Formula	Symmetry	Case	Functional	Phonon frequency at which cumulative κ_lat reaches 50% of the total [cm⁻¹]	Phonon frequency at which cumulative κ_lat reaches 90% of the total [cm⁻¹]
Ba3MgPt2O9	P63/mmc	at 300 K	DFT-r2SCAN	51	124